Computed values

Ba1 Sn2 Te3 [Pmc21], (110) face, 12.3 Å thick film | DFT-HSE06 | ionisation energy 5.02 eV
Ga8 S3 Se5 [P3m1], neutral selenium vacancy defect (Vac_Se) (site 4 of 5), vs. pure elements, 48 atoms/cell | rVV10 | defect formation enthalpy ΔH_f 2.46 eV
Ba3 In7 Mg2 [C2/m], neutral magnesium vacancy defect (Vac_Mg), 36 atoms/cell | DFT-PBEsol | density of states N(E) averaged over approximately E_F ± 0.4 eV 0.480 states/eV per atom
Ag1 Sr4 [I4/m], (101) face, 11.2 Å thick film | r2SCAN+D3(BJ)-ATM+SOC | calculated E_g 0.00 eV
O3 Ru1 [P6322] | TM | density of states N(E) averaged over approximately E_F ± 0.2 eV 0.409 states/eV per atom
Ag1 Co3 Cu2 [P3m1] | PET-OMat-S (machine-learned potential) | cell volume per atom 12.4 Å³/atom
C2 P2 Ti1 V3 [P3m1], neutral vanadium vacancy defect (Va_V) (site 2 of 3), vs. pure elements, 32 atoms/cell | PET-MAD-S 1.6 (machine-learned potential) | defect formation enthalpy ΔH_f 3.92 eV
Au1 C1 Co1 La2 [P4/mmm] | PET-OMat-S (machine-learned potential) | C44 18.98 GPa | VRH Poisson's ratio 0.330 | speed of sound (longitudinal, polycrystalline) 3.979 km/s | transverse wave speed c_T in a polycrystalline solid 2.003 km/s | Debye temperature from elastic constants 242.1 K
I8 Pd4 Se1 Te3 [Cm] | rev-vdW-DF2 | energy relative to the composition-weighted average of PdTeI2 and PdSeI2 in their P21/m forms -2.316 meV/atom
Ti3B4 [Immm], (010) surface, 6.5 Å film | DFT-PBEsol | work function 4.34 eV
Co1 Sc5 Zn4 [P4/mmm] | DFT-r2SCAN | density of states N(E) averaged over approximately E_F ± 0.4 eV 0.667 states/eV per atom | spin polarization P close to the Fermi level 4.45 % | maximum local spin moment 1.409 μ_B
Y2PtSi [Amm2], (010) surface, 4.0 Å film | r2SCAN+SOC | specific surface energy 1.36 J m⁻²
Bi3 In1 Te6 [Cmc21], (110) face, 9.6 Å thick film | revTPSS | calculated E_g 1.02 eV
Ca2 La1 O6 Sb1 [P21/c], (001) face, 4.1 Å thick film | DFT-PBEsol | calculated min. direct gap 2.175 eV
Mn1 Pd3 Pt4 [I4/mmm], neutral oxygen in an interstitial position (O_i), vs. pure elements, 32 atoms/cell | vdW-DF-C09 (remark: doubtful: it includes the strain energy of another functional's geometry) | defect formation enthalpy ΔH_f 0.78 eV
Au3 Ca4 Rh1 [R-3m] | DFT-r2SCAN | unit-cell edge length a 5.027 Å | cell length c 24.68 Å
Al4 As8 Ga3 In1 [C2] | DFT-HSE06 | unit-cell edge length a 11.45 Å | b lattice parameter 11.46 Å | cell length c 8.102 Å | ρ 4.548 g cm⁻³ | average nearest-neighbor distance ⟨d_NN⟩ 2.467 Å | angle β between the conventional lattice vectors a and c 134.9 degrees
Cd5 Mg3 S6 Se2 [Cm] | DFT-r2SCAN | unit-cell edge length a 27.91 Å | b lattice parameter 4.157 Å | cell length c 7.186 Å
Au1 Ge1 Zr4 [P4/mcc], (101) face, 4.2 Å thick film | DFT-HSE06 | density of states N(E) averaged over approximately E_F ± 0.2 eV 0.660 states/eV per atom
MgSiO3 post-perovskite [Cmcm], Ge substituting for Mg, 1 in 6 | r2SCAN+rVV10 | substitution energy 5.57 eV
Nb1 O8 Ti1 W2 [Cmmm] | DFT-HSE06 | density of states N(E) averaged over approximately E_F ± 0.4 eV 0.285 states/eV per atom
As1 Ca1 Ni4 P2 [P4/mmm], neutral phosphorus antisite on the arsenic site (P_As), 32 atoms/cell | DFT-PBEsol | density of states N(E) averaged over approximately E_F ± 0.4 eV 0.634 states/eV per atom
Gd1 H3 [P-3c1], neutral lithium in an interstitial position (Li_i), Gd-rich limit, 24-atom supercell | SOGGA (remark: doubtful: it includes the strain energy of another functional's geometry) | defect formation enthalpy ΔH_f 0.26 eV
PtCu6 [I4/mmm] | DFT-PBEsol | density of states N(E) averaged over approximately E_F ± 0.2 eV 0.353 states/eV per atom